Calculated properties

crystal	space group	system	theory	remark	result	lab value
CuAl2-type Ta2Ni	I4/mcm	(101) surface, 5.8 Å film	DFT (PBE)	-	average DOS within approximately ±0.2 eV of the Fermi level 1.177 states/eV per atom	-
HfZrSi2O8	I-4	-	DFT (PBE)	-	atomic volume 10.0 A^3/atom	-
rhombohedral graphite (C)	R-3m	sheet, 2 layers	DFT (LDA)	-	energy of cleavage 0.13 J/m²	-
LaYGeI₂	R3m	-	DFT (LDA)	-	calculated energy band gap 0.19 eV	-
Zn2SiO4	I-42d	neutral Si vacancy, 28-atom cell, from the pure elements	DFT (PBEsol)	-	defect formation enthalpy ΔHf 14.74 eV	-
Si₂CGe	P3m1	neutral missing Ge atom (VGe) (site 2 of 3), 36-atom supercell, elemental reference states	DFT (LDA)	doubtful: it includes the strain energy of another functional's geometry	defect formation enthalpy ΔHf -1.71 eV	-
PbGe3S4	-	sheet	DFT (LDA)	doubtful: the cell and its end members may not have kept one structure	mixing energy relative to isostructural PbS and GeS sheets 28.83 meV per atom	-
α-GeTe(11-20) surface	R3m	d_slab = 6.2 Å	HSE06@PBE	-	VBM depth below vacuum 4.90 eV	-
NiTiCl₆	R3	two-dimensional structure, 1-layer	PBE+D3(BJ)	-	net spin moment 0.25 μ_B/atom	-
SnGe₂Si₂	Cm	-	PW91	-	calculated energy separation between the highest filled and lowest empty states 0.000 eV	-
NaLaOSe	R3m	-	DFT (PBE)	-	atomic volume 22.6 A^3/atom	-
IrNiGe₂(1 0 0) surface	Pmn2₁	d_slab = 3.6 Å	DFT (PBE)	-	average DOS within approximately ±0.2 eV of the Fermi level 0.738 states/eV per atom	-
In₃GaSe₃S	P3m1	Hg substituting for In (HgIn) (site 2 of 3), 1 out of 12	PBE+D3(BJ)	doubtful: the moment doesn't fit the electron count, so bands are partly filled on this k-mesh	calculated energy separation between the highest filled and lowest empty states 0.000 eV	-
Bi-I	-	-	DFT (LDA)	-	length of lattice vector a 4.502 angstrom; cell parameter along the c axis 11.49 angstrom; theoretical density 10.32 g/cm³; mean NN distance 3.064 angstrom; shortest interatomic contact 3.064 angstrom	a = 4.55 Å (hexagonal axes), density 9.8 g/cm³ (rhombohedral, 298 K)
Sc₄InGaAl₂O₁₂	R3	-	MACE-MPA-0+D3(BJ) (machine-learned potential)	-	elastic stiffness coefficient c44 88.07 GPa; Γ-point frequency of the computational cell's topmost phonon branch 700.8 cm-1; enthalpy of mixing ΔH_mix from the R3 end members Sc₂InAlO₆ and Sc₂GaAlO₆ -7.930 meV per atom; polycrystalline Poisson's ratio ν (Hill average) 0.289; longitudinal acoustic velocity (polycrystalline average) 7.952 km/s; transverse acoustic velocity vT in polycrystalline form 4.334 km/s	-
MoSi	P2₁3	-	DFT (r2SCAN)	-	average DOS within approximately ±0.2 eV of the Fermi level 0.630 states/eV per atom	-
Ba₂AlTaO₆	P4/mmm	Cd substituting for Al (CdAl), 1 out of 4	r2SCAN+D3(BJ)	doubtful: the run may have ended in a false, metastable or unconverged electronic or spin state	net spin magnetic moment per cell 0.000 Bohr magnetons; largest local spin magnetic moment μ_spin 0.000 Bohr magnetons	-
GaAlInP₃(11-20) surface	P3m1	d_slab = 4.0 Å	hybrid DFT (HSE06)	-	calculated smallest direct gap 2.913 eV	-
hcp Zn(0001) surface	P6₃/mmc	d_slab = 11.6 Å	DFT (PBEsol)	-	mean NN distance 2.635 angstrom; extent of the slab's atomic coordinates along the surface normal 9.219 angstrom; shortest interatomic contact 2.635 angstrom	-
face-centered cubic Pt(1 1 0) surface	-	d_slab = 4.2 Å	DFT (PBEsol)	-	mean NN distance 2.633 angstrom; extent of the slab's atomic coordinates along the surface normal 2.587 angstrom; shortest interatomic contact 2.587 angstrom	-
HfReSi	P31m	neutral Si vacancy (9-fold site), 27-atom cell	DFT (r2SCAN)	-	average DOS within approximately ±0.4 eV of the Fermi level 0.408 states/eV per atom	-
CdI2-type SnSe₂	-	-	r2SCAN+rVV10	doubtful: it includes the strain energy of another functional's geometry	ΔHf -0.45 eV per atom	formation enthalpy -124.7 kJ/mol (298 K)
BaNi₂AsP	I4mm	-	WC	-	average DOS within approximately ±0.2 eV of the Fermi level 0.751 states/eV per atom	-
Si₄CGe₃	Amm2	-	GFN1-xTB (tight binding)	-	average DOS within approximately ±0.4 eV of the Fermi level 0.161 states/eV per atom	-
MoC	P63/mmc	Sn substituting for Mo, 1 in 18	optB86b-vdW	-	average DOS within approximately ±0.4 eV of the Fermi level 0.358 states/eV per atom	-
Cu2TlS2	I4/mmm	-	WC	-	average DOS within approximately ±0.2 eV of the Fermi level 0.531 states/eV per atom	-
Pb₃S₂Se	Immm	neutral missing S atom (VS), 30-atom supercell, elemental reference states	PET-MAD-S 1.6 (machine-learned potential)	-	defect formation enthalpy ΔHf 2.88 eV	-
orthorhombic Cu₂GeSe₃	-	-	r2SCAN+rVV10	-	average DOS within approximately ±0.2 eV of the Fermi level 0.152 states/eV per atom	-
Fe₂SeTe	P-6m2	-	DFT (PBEsol)	-	atomic volume 16.2 A^3/atom	-
rock-salt CeTe(0 0 1) surface	-	d_slab = 12.5 Å	DFT (PBEsol)	-	net spin moment 0.52 μ_B/atom	-
Fe₂CoNiB₂(1 1 0) surface	Fmm2	d_slab = 7.1 Å	DFT (PBEsol)	-	γ_surf 2.84 J/m²	-
Co	-	thin film exposing the (0001) face, about 8 Å thick, with palladium in place of the outermost cobalt	RPBE	-	net spin moment 0.95 μ_B/atom	-